Simulation summary

HSE06-D3(BJ)//r²SCAN+rVV10 with a CCSD(T) cluster correction gives the reaction BH3(g) → BH2* + H* (dissociative adsorption) at the two atoms of the upper terrace's last dimer (bare Si and bare Si) on Si(001)-(2×1) with SB steps having rebonded edges and H passivation away from the reaction site (periodic surface cell, 4.73 nm²) (remark: not checked against measurements) an adsorption energy before reaction (negative if bound) of -1.90 eV and a reaction energy (from the separated reactants to the product) of -1.95 eV.